DFT results

According to ωB97M-V/C-PCM//B3LYP-D4, the F⁻-induced scission of the Ge–O bond of GeF₃-OSi(OH)₃ (a model cluster for Ge silicate) in water (3 extra explicit H2O, [etchant] = 1 M, associative pathway) (remark: this method missed its lab check) has a free energy of the Ge–O bond-breaking transition state TS4 relative to the isolated reactants at 25 °C of -64.2 kJ mol⁻¹ and a Gibbs energy ΔG of the post-reactive complex relative to the reactants at infinite separation (25 °C) of -94.6 kJ mol⁻¹.
At the PBE0-D3(BJ)/SMD//B3LYP-D4 level, the aqueous cleavage of the Si-O bond of SiF3-OAl(OH)2(H2O) (a cluster model of a silicate of Al) by OH⁻ (3 further explicit waters, etchant at 1 mol/L, associative path) (remark: this method missed its lab check; no saddle was found, so a constrained structure stands in for it; includes the metal's uptake of water; the metal may hold too few waters; forms with a further bridge, which can be much lower, were left out) shows a free energy of the Si–O bond-breaking transition state TS4 relative to the isolated reactants at 25 °C of -39.7 kJ mol⁻¹.
At the LC-ωPBE-D3(BJ)/SMD//B3LYP-D4 level, acetic acid-induced Ta–O scission in TaO(OH)₂-OTaO(OH)₂ (a cluster mimicking Ta₂O₅) in aqueous medium (3 additional explicit water molecules, 1 M etchant, pathway in which the metal first binds the incoming group) (remark: this method missed its lab check; includes the metal's uptake of water; the metal may hold too few waters; forms with a further bridge, which can be much lower, were left out) shows a free energy of the Ta–O bond-breaking transition state TS4 relative to the isolated reactants at 25 °C of -53.3 kJ mol⁻¹ and a Gibbs energy ΔG of the post-reactive complex relative to the reactants at infinite separation (25 °C) of -69.7 kJ mol⁻¹.